Computed values

We ran HSE on TiSiC2 in P-4m2 (+2.4% uniaxial strain along [100]) and found that its computed VBM–CBM gap is 1.76 eV.